Simulation summary

PET-OMAD-S (machine-learned potential) predicts that BiGeSb<sub>3</sub>SiZn<sub>2</sub> (P1) has a shear modulus (Hill average) of 24.17 GPa, a Young's modulus (Hill average) of 62.37 GPa, a Poisson's ratio (Hill average) of 0.290, a longitudinal speed of sound in a polycrystal of 3.718 km/s, a transverse speed of sound in a polycrystal of 2.020 km/s and an elastic Debye temperature of 220.3 K.